With spin-polarized r2SCAN+rVV10 on geometries relaxed without spin, we obtain for a shorted capacitor of wurtzite Al0.67Sc0.33N (0001) on Pt(111) and under Nb-ended NbN(111) (8 cation planes thick, ordered alloy with zigzag chains of the rarer cation, fcc Pt and rock-salt NbN strained to fit the film, abrupt single-domain model) (remark: not checked against measurements; the top electrode is strained by up to 5.0%) an energy difference between polarization states (up minus down) of 2.27 J/m².
Calculations on a shorted capacitor of polar (Pca21) Hf0.5Zr0.5O2 (001) on Ti-ended TiN(111) and under Mo(110) (8 cation planes thick, ordered alloy, rock-salt TiN and bcc Mo strained to fit the film, abrupt single-domain model, polarization counted from cubic fluorite) with spin-polarized r2SCAN+rVV10 on geometries relaxed without spin (remark: not checked against measurements) yield an energy difference between polarization states (up minus down) of -0.62 J/m².
With r2SCAN+rVV10, we obtain for a short-circuited Pt(111)/Hf0.5Zr0.5O2(111)/Pt(111) capacitor with the film in the ferroelectric Pca2_1 phase (6 cation planes thick, ordered alloy, fcc Pt strained to fit the film, abrupt single-domain model, polarization counted from cubic fluorite, with 1 O added for each outermost cation at its top interface) (remark: not checked against measurements; an electrode reconstructed; an energy is sensitive to the k-mesh) an energy difference between polarization states (up minus down) of -0.34 J/m².